| Compound | Space group | System | Theory | Remark | Result |
|---|---|---|---|---|---|
| HfO2 | Pca21 | W on Hf's site | r2SCAN meta-GGA | the spin is unsure | number of unpaired electrons in the -4 charge state 0.0; μ_W in the PAW sphere at defect charge state q = +1 0.85 μB; μ_W in the PAW sphere at defect charge state q = 0 1.68 μB; μ_W in the PAW sphere at defect charge state q = -1 2.43 μB; μ_W in the PAW sphere at defect charge state q = -2 1.66 μB; μ_W in the PAW sphere at defect charge state q = -3 0.89 μB |
| elementary step CH₃NC* + * → CH₂NC* + H* on Ru(0001) | - | - | rev-vdW-DF2 | this method missed its lab check | energy barrier for the surface reaction from the adsorbed initial state 0.73 eV |